First-principles data

Formula & Symmetry & System & Method & Remark & Result & experiment \\
\hline
ordered Sr$_{0.75}$Ca$_{0.25}$Se & #65 & - & PET-OMat-S+D3(BJ) (machine-learned potential) & - & bulk modulus 45 GPa & - \\
HfZrN$_2$O & #107 & P = 3 GPa & DFT (r2SCAN) & without LO-TO splitting & highest zone-center phonon 802 cm⁻¹ & - \\
Tl2HgSiSe4 & I-42m & +3.6% shear strain between [110] and [001] & DFT (LDA) & without LO-TO splitting & highest zone-center phonon 390 cm⁻¹ & - \\
α-B & #166 & P = 2.5 GPa & DFT (PBEsol) & - & theoretical band gap 1.3 eV & B (phase not stated) at ambient pressure: band gap = 1.55 eV (298 K) \\
Ca$_2$ScNbO$_6$ & #225 & - & DFT (r2SCAN) & - & lowest optical phonon at the zone centre (negative if imaginary) -231.7 cm⁻¹ & - \\
Ti$_4$Se$_5$ & #87 & - & HISS & - & volume 19 Å³ per atom & - \\
Ir2Ni & P-3m1 & -1% uniaxial strain along [11-20] & MACE-MPA-0 (machine-learned potential) & - & lowest optical phonon at the zone centre (negative if imaginary) 89.36 cm⁻¹ & - \\
BiGaSeO$_6$ & #149 & at the lattice parameters of BiGaTeO$_6$ & RS-DDH & - & theoretical band gap 3.1 eV & - \\